BEEF-vdW run on In5Al3P4Sb4 in R3m finished: ΔH_f = -0.2 eV/atom
vdW-DF run on Al2ScLaO6 in Imm2, no. 44, under biaxial strain of -0.8% in the (001) plane finished: CBM effective mass = 1.74 m_e
DFT-r2SCAN run on Ba2ScBiNb2O9 in Cmmm finished: D(E) averaged from about 0.4 eV below to about 0.4 eV above E_F = 0.373 states/eV per atom
PBEsol+D3 run on Zn2Si2P3Sb in C2, no. 5, in the Zn2Si2P3As lattice finished: directional harmonic mean hole mass ⟨1/m_h*⟩⁻¹ = 0.226 m_e
DFT-r2SCAN run on Pt2Si3 in P63/mmc, no. 194, under biaxial strain of +2% in the (10-10) plane (remark: doubtful) finished: energy difference ΔE with respect to the unstrained lattice = 10.24 meV per atom
MGGAC run on cubic Laves phase Co2Y in Fd-3m, no. 227 finished: D(E) averaged from about 0.2 eV below to about 0.2 eV above E_F = 0.715 states/eV per atom, spin polarization ratio near the Fermi energy = -60.19 %, largest local magnetic moment (spin contribution) = 1.329 Bohr magnetons
r2SCAN+D3(BJ) run on V3TiSSe7 in Pm, no. 6, in the TiMo3SSe7 lattice finished: average nearest-neighbor distance = 2.465 Å, average nearest-neighbor distance at the 6-coordinate V site = 2.479 Å
DFT-PBEsol run on ZnTl2F4 in I4/mmm, no. 139, +2% biaxial strain in (001), no Poisson relaxation finished: median of the optical transition energies = 7.128 eV, energy difference ΔE with respect to the unstrained lattice = 3.036 meV per atom, average of the two in-plane principal stresses (tension taken as positive) = 1.921 GPa